With r2SCAN with HSE06 band edges, we obtain for vanadium replacing Zn in clinopyroxene CaZnGe₂O₆ in C2/c (remark: further charges may be stable) a ZPL (e⁻ capture at q = +2) of 2.59 eV, a Franck-Condon shift dFC for capture of an electron by a center of charge +2 of 0.88 eV, an average vibrational quantum for electron capture by a centre of charge +2 of 82 meV, a lower limit on the Huang–Rhys factor for electron capture by a center of charge +2 of 10.8, a classical energy barrier to non-radiative electron capture by the defect in charge state +2 of 0.83 eV and a photoluminescence peak energy for radiative recombination of a conduction-band electron with the defect in charge state +2 of 1.71 eV.
With DD-RSH-CAM, we obtain for Cl replacing S (Cl_S) in Ag₃Cu₃P₂S₈ in P1 (position 1a, x/a = 0.4, y/b = 0.5, z/c = 0.78) (remark: further charges may be stable) a transition level (+/-) above Ev of 1.49 eV and a transition level (+/-) below Ec of 1.29 eV.
With r2SCAN with HSE06 band edges, we obtain for Zr replacing Y (Zr_Y) in Y₂Mo₄O₁₅ in P2₁/c (remark: further charges may be stable) an unpaired electron count at charge +1 of 0.00 and an unpaired electron count at charge 0 of 1.
Calculations on a H interstitial defect (Hᵢ) in SrCa₂Se₃ in P3̄m1 with r2SCAN+rVV10 with HSE06 band edges yield a full width at half maximum of the emission band at 300 K for electron capture at charge 0 of 0.48 eV.
Calculations on Ni replacing Mg (Ni_Mg) in ordered Mg₀.₇₅Cd₀.₂₅Te in P4̄3m with r2SCAN+rVV10 with HSE06 band edges yield an unpaired electron count at charge +1 of 3, an unpaired electron count at charge 0 of 2 and an unpaired electron count at charge -1 of 1.
With r2SCAN+rVV10, we obtain for a (011) slab of CsGdSiS₄ in P2₁2₁2₁ (a half layer of S termination above a half layer of Gd, S, Si, a half layer of S and S) a Δz of surface S (positive away from the slab center) of -0.11 Å.
With r2SCAN with HSE06 band edges, we obtain for Cl replacing O (Cl_O) in Ti₂O(PO₄)₂ in P1̄ (Wyckoff position 2i (0.13, 0.78, 0.98)) (remark: further charges may be stable) a PL FWHM (300 K, hole capture, initial charge 0) of 0.76 eV.
Calculations on the (001) surface of Ba3SrS4 in P4/mmm (ending in BaS over SrS, from the bulk band edges) with r2SCAN+rVV10 yield an E_vac − E_VBM of 4.4 eV.
With HSE06, we obtain for F replacing Se (F_Se) in SiSeS in P2₁/c a donor level (+/0) above Ev of 1.68 eV, a donor level (+/0) below Ec of 2.01 eV, an acceptor level (0/-) above Ev of 2.26 eV and an acceptor level (0/-) below Ec of 1.44 eV.
With r2SCAN with HSE06 band edges, we obtain for interstitial Co (Coᵢ) in MgCoBO₄ in Pnma an acceptor level (0/-) above Ev of 4.17 eV and an acceptor level (0/-) below Ec of 0.24 eV.
With r2SCAN with HSE06 band edges, we obtain for interstitial O in LiNbO3-type ZnSnO3 in R3c (in the growth that favours it most) a formation energy E_f of the defect with charge +2 for a Fermi level at the top of the valence band of 1.61 eV, a formation energy E_f of the defect with charge +1 for a Fermi level at the top of the valence band of 2.19 eV, a formation energy E_f of the defect with charge 0 for a Fermi level at the top of the valence band of 3.54 eV, a formation energy E_f of the defect with charge -1 for a Fermi level at the top of the valence band of 6.51 eV and a formation energy E_f of the defect with charge -2 for a Fermi level at the top of the valence band of 8.86 eV.
With r²SCAN, we obtain for the (001) surface of MgNbRu2 in P4/mmm (ending in Mg over Ru and, on the other side, ending in Ru over Nb) an average surface energy of 1.80 J/m2 and a mean tensile surface stress averaged over in-plane directions of 1.4 N/m.
Calculations on the N–Al complex (N_O–Al_Sc) in cubic scandium sesquioxide with HSE06 (remark: Al_Sc–N_O(+5) can rearrange into a lower defect; the host may rearrange around Al_Sc–N_O(+5)) yield a total magnetic moment in charge state +5 of 0 μ_B.
With r2SCAN with HSE06 band edges, we obtain for silver tantalate in R3̄c a p-type Fermi-level pinning energy relative to the valence band maximum of 0.96 eV and an n-type pinning energy below the conduction band minimum of 1.74 eV.
With r2SCAN+rVV10 with HSE06 band edges, we obtain for a missing Te atom (v_Te) in BaAgTeF in P4/nmm (Δμ at the growth limit of lowest defect ΔHf) a formation energy E_f of the defect with charge -4 for a Fermi level at the top of the valence band of 11.86 eV.
Calculations on a (111) slab of Heusler Ni₂HfAl in Fm3̄m (Hf termination above Ni and, on the other side, Ni termination above Al) with r²SCAN yield an average surface energy of 2.28 J/m2 and a mean tensile surface stress averaged over in-plane directions of 4.2 N/m.